Simulation summary

Pd3Au2In2Sn in R3m, (11-20) surface, 6.6 Å film by PET-OMAD-S (machine-learned potential) → surface energy 0.98 J/m²
MoTi(010) in Pmmn, 11.0 Å slab by DFT (r2SCAN) → surface energy 2.71 J/m²
B4Mn(010) in Pnnm, 8.0 Å slab by DFT (r2SCAN) (remark: doubtful) → surface energy 4.06 J/m²
AuCu2 in I41/amd, (001) surface, 5.7 Å film by DFT (r2SCAN) → surface energy 1.20 J/m²
AgNi2Sn4(0001) in R-3m, 8.8 Å slab by DFT (PBEsol) → surface energy 0.94 J/m²
Mg3Pt2Zr(110) in Pmc2_1, 7.4 Å slab by hybrid DFT (HSE06) (remark: doubtful: it includes the strain energy of another functional's geometry) → surface energy 1.40 J/m²
Au2Ga2LaZn(11-20) in P-3m1, 4.4 Å slab by DFT (r2SCAN) → surface energy 0.96 J/m²
AuNbZr2(110) in P4/mmm, 9.7 Å slab by MACE-MPA-0 (machine-learned potential) → surface energy 1.55 J/m²
Ag2AuS2(101) in I4/mmm, 7.2 Å slab by vdW-DF-C09 (remark: doubtful: it includes the strain energy of another functional's geometry) → surface energy 0.64 J/m²
CMgTi2(11-20) in R3m, 7.7 Å slab by DFT (r2SCAN) → surface energy 2.16 J/m²
CaP4 in P21/c, (010) surface, 5.2 Å film by DFT-LDA (remark: doubtful: it includes the strain energy of another functional's geometry) → surface energy 0.85 J/m²
Pd4Zn5Zr(110) in P4/mmm, 8.7 Å slab by DFT (r2SCAN) → surface energy 1.39 J/m²